TaCu2Ga3 (P4/mmm) / vdW-DF2 / volume 17 Å³/atom
HfZrPtS6 (P3m1), under biaxial strain of +2.25% in the (0001) plane / HSE06+D3(BJ) (remark: without LO-TO splitting) / highest zone-center phonon frequency 359 cm-1
MoWO5 (Amm2) / GGA-PBEsol / phonon-limited resistivity at 300 K 13 μΩ cm
HfZrGeP (R3m) / PBEsol+SOC (remark: doubtful: it includes the strain energy of another functional's geometry) / formation energy -1.0 eV/atom
Sr4N2HCl (R-3m) / optPBE-vdW / formation energy -1.2 eV/atom
Ti2ZrAl6 (P6/mmm) / HSE06 hybrid DFT / calculated band gap 0.0 eV
TaVMoRu (P4mm), +1.5% (100) biaxial strain, out-of-plane dimension fixed / PET-MAD-S 1.6 (machine-learned potential) / energy relative to the unstrained cell 10.17 meV/atom / mean in-plane stress, positive in tension 6.998 GPa
Mn3Fe2NiAl6 (Cmmm) / GGA-PBEsol / formation energy -0.4 eV/atom